Calculated properties

As measured, unstrained GaP (zincblende, F-43m) has a hole mass of 0.5 m_e (300 K). Within revPBE, 3C-gallium phosphide (-1.2% biaxial strain in the (001) plane) is found to have a hole mass (harmonic mean over directions) of 0.225 m_e.
rock-salt strontium sulfide (+2.4% uniaxial strain along [111]) was studied in r2SCAN, where its hole mass (harmonic mean over directions) equals 0.565 m_e.
SrSe (strontium selenide) (space group Fm$\bar{3}$m, cubic) (on the lattice of BaSe) was studied in PBEsol, where its hole mass (harmonic mean over directions) equals 0.444 m_e.
Within rev-vdW-DF2, rock-salt calcium oxide (+1.6% uniaxial strain along [111]) is found to have a hole mass (harmonic mean over directions) of 0.841 m_e, an energy relative to the unstrained cell of 2.130 meV/atom and a uniaxial stress, positive in tension of 3.072 GPa.
rock-salt magnesium selenide (space group Fm$\bar{3}$m, cubic) (+3% uniaxial strain along [110], other dimensions held) was studied in RPBE+D3+SOC, where its hole mass (harmonic mean over directions) equals 0.338 m_e, its energy relative to the unstrained cell equals 6.589 meV/atom and its uniaxial stress, positive in tension equals 3.353 GPa.
When CdTe (F-43m) is measured, the hole mass is 0.66 m_e (zincblende, 77 K). Within PBEsol, zinc-blende CdTe (space group F-43m) is found to have a hole mass (harmonic mean over directions) of 0.140 m_e.
In the lab, ZnTe (F-43m) shows a hole mass of 0.65 m_e (298 K). Within PBE+SOC, zinc-blende ZnTe is found to have a hole mass (harmonic mean over directions) of 0.155 m_e.
SrMg$_{2}$Sb$_{2}$ (space group P$\bar{3}$m1, trigonal) was studied in rev-vdW-DF2, where its hole mass (harmonic mean over directions) equals 0.193 m_e.
SrMg$_{2}$N$_{2}$ (space group P$\bar{3}$m1, trigonal) (on the lattice of CaMg2N2) was studied in PBEsol, where its hole mass (harmonic mean over directions) equals 0.469 m_e.
c-boron arsenide (+0.8% biaxial strain in the (111) plane) was studied in MS2, where its hole mass (harmonic mean over directions) equals 0.256 m_e, its energy relative to the unstrained cell equals 1.749 meV/atom and its mean in-plane stress, positive in tension equals 3.034 GPa.
Measurements on unstrained C (diamond, Fd-3m) find a hole mass of 1.1 m_e (300 K). Within r2SCAN, C (carbon) (space group Fd$\bar{3}$m, cubic) (-1.6% biaxial strain in the (001) plane) is found to have a hole mass (harmonic mean over directions) of 0.313 m_e, an energy relative to the unstrained cell of 12.08 meV/atom and a mean in-plane stress, positive in tension of -20.51 GPa.
RbN$_{3}$ (rubidium azide) (space group R$\bar{3}$m, rhombohedral) was studied in PBEsol (remark: doubtful), where its hole mass (harmonic mean over directions) equals 2.164 m_e.
Within PBE, cubic sodium sulfide is found to have a hole mass (harmonic mean over directions) of 0.954 m_e.
MgZnSe2 (space group R-3m) was studied in PBEsol (remark: doubtful: the gap is so narrow that the bands may be inverted), where its hole mass (harmonic mean over directions) equals 0.561 m_e.
NaTaN$_{2}$ (space group R$\bar{3}$m, rhombohedral) (-2.4% biaxial strain in the (11-20) plane, other dimensions held) was studied in PBEsol, where its hole mass (harmonic mean over directions) equals 0.347 m_e, its energy relative to the unstrained cell equals 16.46 meV/atom and its mean in-plane stress, positive in tension equals -9.632 GPa.
Within PBE, AlBN$_{2}$ (space group P3m1, trigonal) (-0.75% uniaxial strain along [1-100]) is found to have a hole mass (harmonic mean over directions) of 0.818 m_e, an energy relative to the unstrained cell of 0.556 meV/atom and a uniaxial stress, positive in tension of -2.599 GPa.